Within r²SCAN, MgAl3O (space group P3m1) (no spin) is found to have an energy of formation of -1.11 eV per atom.

Mn3GaO6 (space group Ia-3) was studied in r2SCAN+U, where its energy of formation equals -2.06 eV per atom.

La2SiO4 (space group P-1) was studied in r²SCAN, where its energy of formation equals -3.34 eV per atom.

FeVSiO$_5$ (space group P4$_1$22) was studied in r2SCAN+U, where its energy of formation equals -2.48 eV per atom.

CrO2 (space group I-42d) was studied in r2SCAN+U, where its energy of formation equals -1.80 eV per atom. Experimentally, CrO2 (P42/mnm) has a formation enthalpy of -140.9 kcal/mol (298 K).

Within r2SCAN+U, Cu$_6$B$_{12}$O$_{25}$ (space group P1) is found to have an energy of formation of -2.09 eV per atom.

Within r²SCAN, HfTiC (space group P4/mmm) is found to have an energy of formation of -0.64 eV per atom.

LuVRu4Sn2 (space group P4/mmm) was studied in r²SCAN, where its energy of formation equals -0.43 eV per atom.

Within r²SCAN, Sc4MnRh6Si6 (space group Im-3m) (no spin) is found to have an energy of formation of -0.96 eV per atom.

Within r²SCAN, V$_2$CoGeSb (space group P-6m2) is found to have an energy of formation of -0.23 eV per atom.

NiHf2O6 (space group P42/mnm) was studied in r2SCAN+U, where its energy of formation equals -2.67 eV per atom.

Ta$_2$PbSe (space group P4/nmm) was studied in r²SCAN, where its energy of formation equals -0.38 eV per atom.

BaBiVO$_5$ (space group P1) was studied in r2SCAN+rVV10, where its energy of formation equals -2.53 eV per atom.

Within r2SCAN+rVV10, CuAu$_2$GeP$_2$ (space group R-3m) is found to have an energy of formation of 0.05 eV per atom.

Within r²SCAN, Cu$_9$Ge (space group P-1) is found to have an energy of formation of 0.00 eV per atom.

Within r²SCAN, Mn$_4$Ni$_2$Pt$_2$B (space group P4/mmm) is found to have an energy of formation of -0.32 eV per atom.